First-principles data

amorphous Ga-Zn-O with Ga:Zn = 1:5, O atom (bonded to 1 Ga and 3 Zn; to 1 Ga and 2 Zn without the defect; 3.87 Å from the defect) at an O vacancy (charge 0; the missing O was bonded to 1 Ga and 3 Zn; nearest metals Ga at 1.6 Å, Zn at 1.7 Å, Zn at 2.6 Å, Zn at 2.8 Å and Ga at 3.2 Å) / LAK on r2SCAN geometries (remark: such values missed their lab check; a learned potential made the glass) / quadrupole coupling C_Q of ¹⁷O: 4.22 MHz
amorphous Ga-Zn-O with Ga:Zn = 2:1, O atom (bonded to 2 Ga and 1 Zn; 3.89 Å from the defect) at interstitial H (charge +1; as a hydroxyl; nearest metals Ga at 2.3 Å, Ga at 2.4 Å, Ga at 2.6 Å, Zn at 2.6 Å and Zn at 3.0 Å) / HSE06 on r2SCAN geometries (remark: such values missed their lab check; a learned potential made the glass) / quadrupole coupling C_Q of ¹⁷O: 5.89 MHz
amorphous In-Zn-O with In:Zn = 1:2, O atom (bonded to 2 In and 2 Zn; 1.74 Å from the defect) at interstitial H (charge +1; as a hydroxyl; nearest metals Zn at 2.3 Å, Zn at 2.4 Å, In at 2.5 Å, Zn at 2.5 Å and Zn at 2.6 Å) / LAK on r2SCAN geometries (remark: such values missed their lab check; a learned potential made the glass) / quadrupole coupling C_Q of ¹⁷O: 2.06 MHz
amorphous In-Zn-O with In:Zn = 2:1, O atom (bonded to 2 In and 2 Zn at 1.97 to 2.23 Å), quenched structure 3, no defects / r2SCAN with semicore states (remark: such values missed their lab check; a learned potential made the glass) / quadrupole coupling C_Q of ¹⁷O: -0.75 MHz
amorphous In-Ga-Zn-O (In:Ga:Zn = 1:4:1), O atom (bonded to 2 Ga and 1 Zn; 3.06 Å from the defect) at an O vacancy holding one H (charge -1; as H on metal; the missing O was bonded to 3 Ga; nearest metals Ga at 1.6 Å, Ga at 1.7 Å, Ga at 2.1 Å, Ga at 3.4 Å and Ga at 3.5 Å) / LAK on r2SCAN geometries (remark: such values missed their lab check; a learned potential made the glass; metals trap two of the electrons, and in HSE06 such forms are almost never as stable as charge +1) / quadrupole coupling C_Q of ¹⁷O: 5.93 MHz
amorphous In-Ga-O with In:Ga = 1:5, O atom (bonded to 3 Ga at 1.88 to 1.95 Å) (the higher in coupling of 2 such), quenched structure 8, no defects / LAK on r2SCAN geometries (remark: such values missed their lab check; a learned potential made the glass) / quadrupole coupling C_Q of ¹⁷O: 5.35 MHz
amorphous In-Ga oxide (In:Ga = 1:2), O atom (bonded to 1 In and 2 Ga; 3.34 Å from the defect) at an O vacancy holding one H (charge +1; as H on metal; the missing O was bonded to 1 In and 3 Ga; nearest metals Ga at 1.9 Å, Ga at 1.9 Å, Ga at 2.4 Å, In at 2.7 Å and Ga at 3.2 Å) / r²SCAN (remark: such values missed their lab check; a learned potential made the glass) / quadrupole coupling C_Q of ¹⁷O: 5.00 MHz / field-gradient asymmetry η: 0.56
amorphous In-Ga-Zn-O (In:Ga:Zn = 2:1:3), O atom (neighbours Zn at 2.08 Å (which has 4 O), In at 2.11 Å (4 O), In at 2.11 Å (5 O), In at 2.35 Å (6 O); 1.98 Å from the defect) at an O vacancy (charge +2; the missing O was bonded to 2 In and 2 Zn; nearest metals Zn at 2.1 Å, In at 2.3 Å, In at 2.3 Å, Zn at 2.4 Å and Zn at 3.5 Å) / LAK on r2SCAN geometries (remark: such values missed their lab check; a learned potential made the glass) / quadrupole coupling C_Q of ¹⁷O: 2.09 MHz / field-gradient asymmetry η: 0.87
a-InGaZnO4 (low density, 5.53 g/cc), O atom (bonded to 2 Ga and 1 Zn; 2.56 Å from the defect) at an O vacancy holding two H (charge 0; as two H on metals; the missing O was bonded to 3 In and 1 Ga; nearest metals Ga at 1.9 Å, In at 2.3 Å, In at 2.4 Å, In at 2.8 Å and Zn at 3.3 Å) / HSE06 on r2SCAN geometries (remark: such values missed their lab check; a learned potential made the glass; includes a lasting rearrangement of the glass) / quadrupole coupling C_Q of ¹⁷O: 5.40 MHz
amorphous In-Zn-O with In:Zn = 5:1, O atom (bonded to 4 In; 2.93 Å from the defect) at an O vacancy holding one H (charge +1; as H on metal; the missing O was bonded to 3 In; nearest metals In at 2.1 Å, In at 2.3 Å, In at 2.4 Å, Zn at 3.1 Å and In at 3.8 Å) / HSE06 on r2SCAN geometries (remark: such values missed their lab check; a learned potential made the glass) / quadrupole coupling C_Q of ¹⁷O: 3.51 MHz
amorphous In-Ga-Zn-O (In:Ga:Zn = 2:3:1), O atom (bonded to 3 Ga; 2.81 Å from the defect) at interstitial H (charge -1; as a hydroxyl; nearest metals Zn at 2.4 Å, Zn at 2.5 Å, In at 2.6 Å, Ga at 2.9 Å and Ga at 3.3 Å) / r²SCAN (remark: such values missed their lab check; a learned potential made the glass; metals trap two of the electrons, and in HSE06 such forms are almost never as stable as charge +1; includes a lasting rearrangement of the glass) / quadrupole coupling C_Q of ¹⁷O: 5.16 MHz / field-gradient asymmetry η: 0.38
amorphous Ga-Zn-O with Ga:Zn = 1:2, O atom (bonded to 2 Ga and 2 Zn; 2.68 Å from the defect) at interstitial H (charge +1; as a hydroxyl; nearest metals Zn at 2.4 Å, Ga at 2.4 Å, Zn at 2.5 Å, Zn at 2.7 Å and Ga at 2.9 Å) / r²SCAN (remark: such values missed their lab check; a learned potential made the glass) / quadrupole coupling C_Q of ¹⁷O: 2.62 MHz / field-gradient asymmetry η: 0.81